Computed values

formula	functional	hole polaron binding energy (Fröhlich model) [meV]	large-polaron binding energy for electrons [meV]
wurtz-stannite AgCd2GaS4	r2SCAN meta-GGA	47	18